Formula & Space group & Method & Formation energy per atom [eV/atom] \\
\hline
CuGeO2 & P4/nmm & rev-vdW-DF2 & -0.88 \\
VNbO4 & Cmmm & PBEsol & -2.59 \\